DFT results

compound; space group; case; method; remark; result
Ru2Al3; No. 139; Mo-for-Al substitution (Mo(Al)), most favorable crystallographically distinct site, rich conditions limited only by the pure elements or spontaneous vacancies, no other intermetallics or compounds included; PBEsol on r2SCAN geometries; not checked against measurements; "heat of solution of bulk molybdenum at the Ru-rich limit 0.05 eV; heat of solution of bulk molybdenum at the Al-rich limit 1.17 eV"
molybdenum monocarbide; No. 187; Pt interstitial defect (Pt(i)); RPBE on r2SCAN geometries; "not checked against measurements; it pushes an atom of C off its site"; solution energy of Pt relative to bulk Pt 9.51 eV
niobium nitride; No. 187; Hf-for-Nb substitution (Hf(Nb)); RPBE on r2SCAN geometries; not checked against measurements; defect formation energy of dissolved Hf, chemical potentials fixed by bulk Hf and bulk Nb -0.29 eV
hydrogenated silicon-rich silicon nitride (SRN, a-SiN:H, H atomic fraction 13%) represented by Si52N56H16; -; one triplet O2 molecule, most stable location in one simulation box, center-to-nearest-atom distance in undisturbed glass: 2.04 Å, shortest contact: O···H 2.13 Å; r2SCAN on r2SCAN+rVV10 geometries; "not checked against measurements; the glass is a bond-switching model; the search can miss sites where the gas takes an electron or reacts"; solution energy E_sol (gas-phase reference, negative = bound) 0.33 eV
amorphous Si40O70 cell representing SiOₓ at x = 1.75; -; one N2 molecule, most stable location in one simulation box, center-to-nearest-atom distance in undisturbed glass: 3.4 Å, shortest contact: N···O 3.31 Å; r2SCAN on r2SCAN+rVV10 geometries; "not checked against measurements; the glass is a bond-switching model"; solution energy E_sol (gas-phase reference, negative = bound) -0.10 eV
hafnium diboride; No. 191; Rh-for-Hf substitution (Rh(Hf)); DFT (r2SCAN); "not checked against measurements; may not be converged with the cell's size"; defect formation energy of dissolved Rh, chemical potentials fixed by bulk Rh and bulk Hf 4.87 eV
iridium oxide; No. 136; S at a vacancy trap on the O sublattice, S coordination: 3 Ir + 1 O, incl. E_f of the O vacancy, μ_S from S2(g), μ_O from elemental O; RPBE on rescaled r2SCAN geometries; not checked against measurements; "solution energy without ZPE correction 1.64 eV; heat of solution with the ZPE correction calculated in r2SCAN 1.71 eV"
niobium diboride; No. 191; In-for-B substitution (In(B)); optB86b-vdW on r2SCAN geometries; not checked against measurements; defect formation energy of dissolved In, chemical potentials fixed by bulk In and bulk B 7.49 eV
an extra Pt atom in amorphous W36Si14N50; -; relaxed from the largest voids, mean over sites; DFT (r2SCAN); "not checked against measurements; a learned potential made the glass; the glass settled further at some sites"; solution energy referenced to bulk Pt 0.52 eV
Ni2Al3; No. 164; Ru-for-Ni substitution (Ru(Ni)); DFT (r2SCAN); not checked against measurements; defect formation energy of dissolved Ru, chemical potentials fixed by bulk Ru and bulk Ni 0.50 eV
rhodium aluminide; No. 221; Ga-for-Al substitution (Ga(Al)), rich limits from the elemental reference phases or the onset of spontaneous vacancy formation, neglecting secondary compound phases; PBEsol on r2SCAN geometries; not checked against measurements; "heat of solution of bulk gallium at the Rh-rich limit -1.41 eV; heat of solution of bulk gallium at the Al-rich limit 0.52 eV"
interstitial La in amorphous La2Si2O7; -; charge +2, Fermi level at the gap centre, ⟨lowest-energy site⟩ averaged over the simulation cells; PBEsol on r2SCAN geometries; "not checked against measurements; a learned potential made the glass; charge or spin leaves the guest in some cells"; "solution energy referenced to bulk La -2.84 eV; solution energy relative to a free La atom -7.58 eV"
divanadium nitride; No. 162; Cd-for-vanadium substitution (Cd(V)); PBEsol on r2SCAN geometries; not checked against measurements; defect formation energy of dissolved Cd, chemical potentials fixed by bulk Cd and bulk V 4.38 eV
an extra Ge atom in amorphous silicon oxycarbide with 9% C and no H; -; charge 0, mean over cells' lowest sites; HSE06 on r2SCAN geometries; "not checked against measurements; the glass is a bond-switching model"; solution energy relative to a free Ge atom -2.18 eV
W; Pm-3n; Rh on W's site, the lowest of the inequivalent sites; RPBE on r2SCAN geometries; not checked against measurements; solution energy of Rh relative to bulk Rh -0.07 eV
titanium trialuminide; No. 139; Br at a vacancy trap on the Ti sublattice, Br with 3 Ti and 9 Al neighbors, one Al leaving its site to form the antisite Al_Ti, incl. vacancy formation, μ_Br from Br2(g), μ_Ti from pure Ti; RPBE on rescaled r2SCAN geometries; not checked against measurements; "solution energy without ZPE correction 3.78 eV; heat of solution with the ZPE correction calculated in r2SCAN 3.80 eV"
tungsten carbide; No. 187; Sc-for-W substitution (Sc(W)); optB86b-vdW on r2SCAN geometries; "not checked against measurements; may not be converged with the cell's size"; defect formation energy of dissolved Sc, chemical potentials fixed by bulk Sc and bulk W 1.58 eV
diniobium nitride; No. 162; Rh-for-N substitution (Rh(N)), most favorable crystallographically distinct site, rich conditions limited only by the pure elements or spontaneous vacancies, no other intermetallics or compounds included; optB86b-vdW on r2SCAN geometries; not checked against measurements; "heat of solution of bulk rhodium at the Nb-rich limit 3.48 eV; heat of solution of bulk rhodium at the N-rich limit 6.63 eV"
zirconium disilicide; No. 63; Ni-for-Si substitution (Ni(Si)), most favorable crystallographically distinct site, rich conditions limited only by the pure elements or spontaneous vacancies, no other intermetallics or compounds included; optB86b-vdW on r2SCAN geometries; not checked against measurements; "heat of solution of bulk nickel at the Zr-rich limit -1.07 eV; heat of solution of bulk nickel at the Si-rich limit -0.07 eV"
WSi2; I4/mmm; Nb on Si's site; RPBE on r2SCAN geometries; "not checked against measurements; may not be converged with the cell's size"; defect formation energy of dissolved Nb, chemical potentials fixed by bulk Nb and bulk Si 2.59 eV
nickel disilicide; No. 225; Pt-for-Si substitution (Pt(Si)), rich limits from the elemental reference phases or the onset of spontaneous vacancy formation, neglecting secondary compound phases; RPBE on r2SCAN geometries; "not checked against measurements; may not be converged with the cell's size"; "heat of solution of bulk platinum at the Ni-rich limit -1.35 eV; heat of solution of bulk platinum at the Si-rich limit -0.88 eV"
molybdenum phosphide; No. 187; Ni-for-Mo substitution (Ni(Mo)), rich limits from the elemental reference phases or the onset of spontaneous vacancy formation, neglecting secondary compound phases; RPBE on r2SCAN geometries; not checked against measurements; "heat of solution of bulk nickel at the Mo-rich limit 1.47 eV; heat of solution of bulk nickel at the P-rich limit 0.22 eV"
LaAlO3 glass; -; one Ar atom, most stable location in one simulation box, center-to-nearest-atom distance in undisturbed glass: 2.12 Å, shortest contact: Ar···O 2.85 Å; r2SCAN on r2SCAN+rVV10 geometries; "not checked against measurements; a learned potential made the glass; bonds of the glass change; counted from a lower form of the glass; a structure isn't fully relaxed"; solution energy E_sol (gas-phase reference, negative = bound) 0.81 eV
Os; P63/mmc; Ag on Os's site; DFT (r2SCAN); not checked against measurements; solution energy of Ag relative to bulk Ag 2.70 eV